Computed values

Within r²SCAN+rVV10, the reaction HCl(g) → HCl(surface, split or whole) on AlN(0001), with NH2 on three in four of the top Al atoms and NH3 on the rest, after adsorbing 8.0 HCl per nm² (1.00 nm² cell) (remark: not checked against measurements; the polar slab has an unscreened field) is found to have a mean energy of reaction for building up this coverage from zero of -1.43 eV and an average ΔE of reaction over the coverage range from 6.0 per nm² to the present coverage of -1.47 eV.
A Ga atom (neighbours O at 1.83, 1.85 and 1.95 Å; H at 1.52 Å; nearest metal Ga at 2.72 Å; 1.52 Å from the defect) at an O vacancy holding two H (charge 0; as two H on metals; the missing O was bonded to 3 Ga; nearest metals Ga at 1.8 Å, Ga at 2.1 Å, Ga at 2.2 Å, Zn at 3.4 Å and Ga at 3.5 Å) in amorphous Ga-Zn oxide (Ga:Zn = 2:1) was studied in r²SCAN ΔSCF (remark: not checked against measurements; a learned potential made the glass), where its ΔBE(Ga 2p) relative to the Ga mean in the defect-free film equals -0.41 eV.
A complex of oxygen-site carbon and oxygen-site chlorine (C_O–Cl_O) in monoclinic ZrO₂ (defect charge -2, S = 1/2, O positions (4 × Zr, d_avg = 2.21 Å) and (3 × Zr, d_avg = 2.09 Å), ~C1 point symmetry) was studied in r²SCAN on HSE06 geometries, where its spin population summed over all C atoms equals 0.00 electrons, its spin population summed over all Cl atoms equals 0.01 electrons, its spin population summed over all O atoms equals 0.28 electrons and its spin population summed over all Zr atoms equals 0.70 electrons.
The band of the Hf-O stretch of OH bonded to Hf (mixed with the motion of the slab's own bonds; the highest in wavenumber of 3 such; one mode per cell) at the reacting site before the step Hf-O-H* + SiH(NMe2)3 → Hf-O-SiH(NMe2)2* + HNMe2 (earlier: HfCl4 binds at O-H and loses Cl as HCl, then H2O replaces the grafted group's Cl with OH, releasing HCl (three times)) on SiO₂(101) (α-cristobalite, 4.9 single silanols/nm²) (in-plane cell area of 1.6 nm²) was studied in r²SCAN+rVV10 (remark: such values missed their lab check in r2SCAN+rVV10; less sure, as it couples to atoms that were held), where its harmonic normal-mode frequency equals 702 cm-1 and its ν̃_harm with H replaced by ²H equals 677 cm-1.
the reaction cyclo[C(CH3)(CHC(CH3)(O))OSi]* → SiOC(CH3)(CHC(CH3)(O))* on Rh(100) was studied in harmonic transition-state theory on rev-vdW-DF2 (remark: this method missed its lab check on barriers; further bonds break past the saddle), where its log₁₀ of the forward rate constant kf (s⁻¹) at 200 °C equals -0.8, its log₁₀ of the forward rate constant kf (s⁻¹) at 300 °C equals 1.6, its log₁₀ of the forward rate constant kf (s⁻¹) at 400 °C equals 3.4 and its base-10 logarithm of the reverse reaction rate constant in s⁻¹ at 300 °C equals 6.0.
An O vacancy holding one H (charge 0; as H on metal; the missing O was bonded to 2 Ga and 1 Zn; nearest metals Ga at 1.7 Å, Zn at 2.0 Å, Ga at 2.3 Å, Zn at 3.0 Å and Zn at 3.4 Å) in low-density non-crystalline InGaZnO₄ (mass density 5.24 g/cm³) was studied in LAK on r²SCAN geometries (remark: not checked against measurements; a learned potential made the glass; it may ionize in a larger cell; this form is never the stable one in HSE06), where its second-moment width √M2 of the full In, Ga and H ESR hyperfine envelope equals 155.2 mT, its overall ESR hyperfine broadening from In, Ga and H nuclei (standard deviation σ, single dominant nucleus excluded) equals 41.6 mT and its spin participation number divided by the number of atoms in the cell (N ≈ 170) equals 0.051.
β-Ga2O3 (C2/m) with I on 5.56% of the O sites (3.2×10²¹ cm⁻³) (periodic array of neutral dopants, site beside 3 Ga (1 of them tetrahedral), at the undoped r2SCAN lattice, no spin-orbit coupling) was studied in LAK on r²SCAN geometries (remark: not checked against measurements), where its dopant scattering strength for electrons 1.74 eV from the band edge at scattering vector 0.87 Å⁻¹, as rms matrix element times cell volume equals 72 eV Å³.
Within PBEsol ΔSCF on r²SCAN+rVV10 geometries, a surface Ge atom (bonded to H and 3 Si; 0.4 Å below the adsorbate-free surface's top heavy atom) beside reacted HBr (split into Br (on Si) and H (on Ge)) on clean Si₀.₅Ge₀.₅(100)-p(2×2) with buckled dimers (surface concentration Γ = 0.82 nm⁻²) (remark: its lab check passed, but had no case like this; one random arrangement of the alloy; a 3p hole stands in for the 3d one; other products may be lower) is found to have a Ge 3d5/2 BE (vs. E_vac of the adsorbate-free surface, one-point calibration to experiment) of 34.16 eV and a Ge 3d5/2 relative binding energy (substrate line set to zero) of 0.23 eV.
Within r²SCAN on HSE06 geometries, a complex of gallium-site lithium and nitrogen-site oxygen (Li_Ga–O_N) in GaN (charge 0, spin 1/2, about Cs symmetry, nucleus: Li with 2 N at 1.94 Å and 1 O at 2.01 Å, part of the defect, 2.43 Å from the atom with the most spin) is found to have a ⁷Li isotropic hyperfine coupling constant of -7.48 MHz, an anisotropic ⁷Li hyperfine constant b (A∥ = a + 2b) of 2.16 MHz, a CQ(⁷Li) of -0.34 MHz and a Voronoi spin population of the atom of 0.018 electrons.
A Zn atom (bonded to 3 O and 1 H; to 4 O without the defect; 1.91 Å from the defect) at an O vacancy holding two H (charge +2; as one H on metal and a hydroxyl; the missing O was bonded to 4 Zn; nearest metals Zn at 1.9 Å, Zn at 1.9 Å, Zn at 2.1 Å, Zn at 3.2 Å and Zn at 3.4 Å) in a-In-Zn-O (cation ratio In:Zn = 1:3) was studied in LAK on r²SCAN geometries (remark: such values missed their lab check; a learned potential made the glass), where its zinc-67 quadrupolar coupling C_Q equals 26.9 MHz.
Within HSE06 on r²SCAN geometries, an In atom (bonded to 5 O; 2.22 Å from the defect) at an O vacancy (charge +2; the missing O was bonded to 2 In and 1 Zn; nearest metals Zn at 1.9 Å, In at 2.2 Å, In at 2.3 Å, In at 3.2 Å and In at 3.5 Å) in amorphous multicomponent oxide with In, Ga and Zn cations in a mole ratio of 10:1:1 (remark: such values missed their lab check, which had only other elements; a learned potential made the glass) is found to have a C_Q(¹¹⁵In) of 199 MHz.
Within r²SCAN+rVV10, rock salt Al0.67Sc0.33N with Hf on 4.17% of the cation sites and C on 4.17% of the anion sites (stress-free, one quasi-random Al30Sc16Hf2C2N46 cell) (remark: not checked against measurements) is found to have an a-axis length of 4.248 Å.
A surface O atom (bonded to Ga, and to Zn of the adsorbate; 0.1 Å above the adsorbate-free surface's top heavy atom) beside the adsorbed product of the step O-H* + ZnEt2 → O-ZnEt* + C2H6 on GaAs(110) slab with each top Ga terminated by a single OH and each top As by a single H (surface concentration Γ = 0.74 nm⁻²) was studied in r²SCAN on r²SCAN+rVV10 geometries (remark: the surface is metastable, as it has a lower form; the product may have lower forms), where its O Bader charge (ground state) equals -1.23 e and its Bader charge on core-ionised O, counting the hole's positive charge equals -0.75 e.
The reaction HF(g) → HF(surface, split or whole) on initially bare α-MoO₃(010) slab carrying 5.4 adsorbed HF per nm² (surface area of 1.29 nm² per cell) was studied in RPBE//r²SCAN+rVV10 (remark: not checked against measurements; a rebuilt layer, which a real surface needn't reach; the slab may be too thin), where its mean energy of reaction for building up this coverage from zero equals -0.30 eV and its average ΔE of reaction over the coverage range from 3.1 per nm² to the present coverage equals -0.52 eV.
Within r²SCAN with semicore states, an O atom (bonded to 3 In and 1 Ga at 2.00 to 2.18 Å) in a-In-Ga-O (cation ratio In:Ga = 2:1) (pristine, quenched model 7) (remark: such values missed their lab check; a learned potential made the glass) is found to have a NQCC C_Q for ¹⁷O of -1.05 MHz.
Within r²SCAN+rVV10, the reaction AlMe2(OiPr) → AlMe(OiPr)* + Me* (dissociative adsorption) on Ta(110) clean surface (A = 1.23 nm² per surface cell) (remark: the saddle may be that of another motion) is found to have a R(Al-C) in the transition-state geometry, bond broken of 2.12 Å and a νi(TS), lower bound of 61 cm-1.
A complex of oxygen-site nitrogen and oxygen-site nitrogen (N_O–N_O) in theta-Al₂O₃ (charge +1, spin 1/2, on the O site with 3 Al at a mean 1.79 Å and the O site with 3 Al at a mean 1.79 Å, about C2h symmetry, nucleus: O with 3 Al at 1.76 to 1.88 Å, 2.96 Å from the atom with the most spin, mean of 4 alike) was studied in r²SCAN on HSE06 geometries (remark: this charge is never the stable one), where its quadrupolar coupling constant χ of oxygen-17 equals 2.54 MHz and its Voronoi spin population of the atom equals 0.009 electrons.
Al on Ti's site next to F on O's site in anatase TiO2 in I41/amd (charge +1, spin 1/2, about C1 symmetry, nucleus: O with 3 Ti at 1.92 to 1.99 Å, 2.73 Å from the atom with the most spin) was studied in r²SCAN on HSE06 geometries (remark: a lower, rearranged state exists; in a test radical the isotropic part was over 25% off the all-electron value), where its ¹⁷O isotropic hyperfine coupling constant equals -10.6 MHz and its anisotropic ¹⁷O hyperfine coupling constant b (A∥ = a + 2b) equals -7.80 MHz.
Within r2SCAN, dissolved W in Ru2Al3 in I4/mmm (rich limits set by the pure elements or spontaneous vacancies, ignoring other compounds) (remark: this method missed its lab check) is found to have a Q (V_Al mechanism, equilibrium, Ru-rich, from the most stable site) of 3.50 eV and an equilibrium activation energy Q for diffusion via Al vacancies in the Al-rich limit, measured from its lowest-energy site of 5.10 eV.
Within r²SCAN with HSE06 band edges, titanium-site beryllium (Be_Ti) in macedonite (PbTiO₃) (optimal growth conditions for doping, Be at -4.85 eV and Ti at -8.05 eV on a chemical-potential scale where the pure elements are 0) (remark: not checked against measurements) is found to have a defect formation energy at the valence band maximum (q = 0) of 3.04 eV, a defect formation energy at the valence band maximum (q = -2) of 3.93 eV and a formation energy for EF in the middle of the band gap of 0.88 eV.
An O atom (bonded to 3 Ga; to 2 Ga and 1 Zn without the defect; 3.79 Å from the defect) at an O vacancy holding two H (charge 0; as two H on metals; the missing O was bonded to 1 In and 2 Ga; nearest metals In at 1.9 Å, Ga at 2.0 Å, Ga at 2.5 Å, Ga at 3.2 Å and Ga at 3.6 Å) in amorphous multicomponent oxide with In, Ga and Zn cations in a mole ratio of 2:3:1 was studied in LAK on r²SCAN geometries (remark: such values missed their lab check; a learned potential made the glass; includes a lasting rearrangement of the glass; the sign means little, as η is near 1), where its NQCC C_Q for ¹⁷O equals -3.61 MHz.
Ru on Ga's site in CuAu-I ordered InGaAs2 in P-4m2 (In and Ga in alternate (001) planes (the real alloy is mostly random), charge +1) was studied in r2SCAN, where its mean Bader charge on 4 As atoms at 2.4 Å from the defect centre equals -0.49 e, its q_Bader(Ga) for one atom 4.1 Å from the defect center equals 0.66 e, its mean Bader charge on 2 In atoms at 4.1 Å from the defect centre equals 0.69 e, its mean Bader charge on 3 Ga atoms at 4.2 Å from the defect centre equals 0.66 e and its mean Bader charge on 6 In atoms at 4.2 Å from the defect centre equals 0.69 e.
the aqueous GaCl₂(H₂O)-NHGa(OH)₂(H₂O) + HF reaction (Ga–N cleavage, GaN cluster model) (3 additional explicit water molecules, 1 M etchant, pathway in which the metal first binds the incoming group) was studied in LC-ωPBE-D3(BJ)/SMD//B3LYP-D4 (remark: this method missed its lab check; the change with temperature is unreliable; the metal has fewer neighbors than in many solids, so may react far more easily than its film; the metal may hold too few waters; ωB97M-V's barriers on metals are below measured ones; forms with a further bridge, which can be much lower, were left out), where its log10 of the Eyring rate constant per bond (s⁻¹) at 80 °C and 1 M etchant equals 3.0.
A complex of hafnium-site aluminum and hafnium-site tantalum (Al_Hf–Ta_Hf) in m-HfO₂ (charge +1, spin 1/2, about C1 symmetry, nucleus: Hf with 7 O at 2.03 to 2.31 Å, 2.31 Å from the atom with the most spin) was studied in r²SCAN on HSE06 geometries (remark: a lower, rearranged state exists; the isotropic part lacks core polarization), where its isotropic component of the ¹⁷⁷Hf hyperfine tensor equals -14.1 MHz and its dipolar ¹⁷⁷Hf hyperfine coupling constant T (A∥ = a_iso + 2T) equals -0.74 MHz.